{"compound": "ScHfSi2", "space_group": "Amm2", "system": "pair: Hf Sc", "method": "PET-MAD, in a cluster expansion on structures that the potential relaxed and DFT didn't", "remark": "not scaled to DFT", "fractional antisite occupancy at 1000 K from a cluster expansion fitted to a machine-learning interatomic potential and scaled to DFT [%]": 50, "ordering energy ΔE_ord (CE of a machine-learned interatomic potential, with scaling to DFT) [meV per atom]": -7}